{"compound": "monoclinic hafnium tantalum zirconium silicide HfTaZr6Si8", "space_group": "Pm", "method": "LDA", "mean nearest-neighbour (NN) distance of hafnium for a coordination number of 7 [Å]": 2.714, "mean nearest-neighbour (NN) distance of tantalum for a coordination number of 7 [Å]": 2.690}
{"compound": "monoclinic ordered Hf0.5Ti0.5O2", "space_group": "P2_1/m", "method": "GGA-PBE", "mean nearest-neighbour (NN) distance of hafnium for a coordination number of 7 [Å]": 2.159}
{"compound": "monoclinic hafnium tungsten oxide HfWO4", "space_group": "Pc", "method": "GGA-PBEsol", "mean nearest-neighbour (NN) distance of hafnium for a coordination number of 7 [Å]": 2.123}